LaTaO4 (Cmc2_1, orthorhombic), [010] axis strained uniaxially by +1% by r2SCAN → largest La–ligand distance in the first coordination shell 2.972 Å, mean ε_trans -0.191 %
Ba2LaTaO6 (C2/m, monoclinic), at p = 2.5 GPa by HSE06 → largest La–ligand distance in the first coordination shell 2.375 Å, relative volume variation -1.816 %
MgLa2 (Cmcm, orthorhombic), +0.5% biaxial strain parallel to (001) by r2SCAN → largest La–ligand distance in the first coordination shell 4.193 Å, out-of-plane strain ε⊥ for the (001) orientation -0.306 %
KRbLaYTe4 (P2/m, monoclinic), +0.8% biaxial strain parallel to (001) by HSE06 → largest La–ligand distance in the first coordination shell 3.238 Å, out-of-plane strain ε⊥ for the (001) orientation -0.620 %